DFT results

According to r2SCAN, a (001) slab of monoclinic Lu2WO6 in #13 (terminated by a half-occupied layer of Lu, with 2 O beneath, from the bulk band edges) has an IP of 6.47 eV.
According to r²SCAN+rVV10, a (111) slab of cubic Cs2PoI6 in #225 (CsI3-terminated, with Po beneath, from the bulk band edges) has an IP of 5.96 eV.
At the HSE06 level, a (001) slab of tetragonal KNaEuNbO5 in #129 (terminated by a half-occupied layer of K, with O beneath, from the bulk band edges) shows an IP of 5.26 eV.
At the r2SCAN level, a (10-11) slab of 2H-YCuO2 in #194 (terminated by a half-occupied layer of Y, with O beneath, from the bulk band edges) shows an IP of 3.34 eV.
According to HSE06, a (010) slab of monoclinic LaYO2(O2) in #8 (LaYO2(O2)-terminated, with LaYO2(O2) beneath, from the bulk band edges) has an IP of 5.46 eV.
According to r2SCAN, the (11-1) surface of Cu2Al2TeS3 in C2 (ending in Cu over 2 S, from the bulk band edges) has an IP of 5.63 eV.
According to r2SCAN, a (101) slab of T-La2CuO4 in #139 (CuO-terminated, with O beneath, from the bulk band edges) has an IP of 4.65 eV.
At the r2SCAN level, the (100) surface of Ba6ZrO8 in Fm-3m (ending in O over Ba4O2, from the bulk band edges) shows an IP of 3.42 eV.
According to HSE06, a (101) slab of tetragonal MnAlSi in #107 (Si-terminated, with Mn beneath, from the bulk band edges) has an IP of 5.30 eV.
At the HSE06 level, a (010) slab of orthorhombic K2S3 in #36 (K-terminated, with K and 2 S beneath, from the bulk band edges) shows an IP of 3.68 eV.
At the HSE06 level, a (101) slab of melilite-type Ba2MgGe2O7 (terminated by O (out of GeO), with Ba, 2 O, Ge (out of GeO) and MgO beneath, from the bulk band edges) shows an IP of 6.89 eV.
According to HSE06, the (010) surface of CaYCuSe3 in Cmcm (ending in Ca over 2 Se, from the bulk band edges) has an IP of 4.02 eV.